Within r2SCAN + SOC, negative charge carriers (e⁻) in Cu3Ba2P4 in Ibam (remark: The undoped crystal's own electrons and holes change the coefficient by 10 μV/K or more up to 10²¹ per cm³ at 300 K, up to 10²¹ at 600 K and up to 10²¹ at 900 K, and the second set's often at heavier doping and lower temperature too. Those values, of which some even have their sign reversed, hang on the overlap, and on giving electrons and holes the same relaxation time. r2SCAN can close a real gap. HSE06 gives these bands no gap) is found to have a thermoelectric power at 900 K and a carrier density of 1e+18 cm⁻³ of 1 μV/K, a thermoelectric power at 900 K and a carrier density of 1e+19 cm⁻³ of 1 μV/K, a thermoelectric power at 900 K and a carrier density of 1e+20 cm⁻³ of 2 μV/K and a thermoelectric power at 900 K and a carrier density of 1e+21 cm⁻³ of 14 μV/K. Within r2SCAN + SOC, negative charge carriers (e⁻) in SnBa3TeS4 in Cmcm is found to have a thermoelectric power at 900 K and a carrier density of 1e+18 cm⁻³ of -605 μV/K, a thermoelectric power at 900 K and a carrier density of 1e+19 cm⁻³ of -408 μV/K, a thermoelectric power at 900 K and a carrier density of 1e+20 cm⁻³ of -219 μV/K and a thermoelectric power at 900 K and a carrier density of 1e+21 cm⁻³ of -74 μV/K. Negative charge carriers (e⁻) in α-lithium aluminum hydride was studied in r2SCAN + SOC, where its thermoelectric power at 900 K and a carrier density of 1e+18 cm⁻³ equals -729 μV/K, its thermoelectric power at 900 K and a carrier density of 1e+19 cm⁻³ equals -531 μV/K, its thermoelectric power at 900 K and a carrier density of 1e+20 cm⁻³ equals -336 μV/K and its thermoelectric power at 900 K and a carrier density of 1e+21 cm⁻³ equals -163 μV/K. Holes in ZnAlAsS in R3m was studied in r2SCAN + SOC, where its thermoelectric power at 900 K and a carrier density of 1e+18 cm⁻³ equals 643 μV/K, its thermoelectric power at 900 K and a carrier density of 1e+19 cm⁻³ equals 446 μV/K, its thermoelectric power at 900 K and a carrier density of 1e+20 cm⁻³ equals 261 μV/K and its thermoelectric power at 900 K and a carrier density of 1e+21 cm⁻³ equals 111 μV/K.